Computed values

transition-state theory on HSE06-D3(BJ)//r2SCAN+rVV10 gives the reaction O-H* + acetone → O-(acetone·H)* on SiOCH, modeled as methylated amorphous SiO2 with 2.8 Si-CH3 and 1.4 OH per nm² (1.45 nm² slab cell, gas phase at 10 Pa) (remark: r2SCAN+rVV10 missed its lab check on sticking probabilities; one patch of a glass that a learned potential made; the slab may have a lower form) an Arrhenius activation energy Ea with the adsorbed state as initial state, T = 250 °C of 1.90 eV, a log10 of the first-order rate constant for reaction of the adsorbed species, in s⁻¹, at 250 °C of -6.3, a log10 of the back-reaction rate constant in s⁻¹ at 250 °C of -0.4 and a log10 of the gross forward rate per site in s⁻¹ at 250 °C, not corrected for the reverse reaction of -11.4.